Compound	Space group	System	Functional	Remark	Isotropic ¹⁴N hyperfine coupling a [MHz]	Axial ¹⁴N hyperfine coupling b (A∥ = a + 2b) [MHz]	Quadrupole coupling eQVzz/h of ¹⁴N [MHz]	Net spin on the atom (in its Voronoi cell) [electrons]
wurtzite GaN	P63mc	interstitial Ti, charge +1, spin 3/2, about C3v symmetry, nucleus: N with 4 Ga at 1.96 to 2.03 Å and 1 Ti at 2.38 Å, 2.38 Å from the atom with the most spin, mean of 3 alike	PBEsol on HSE06 geometries	the ground state is unsure	5.95	0.49	0.48	0.053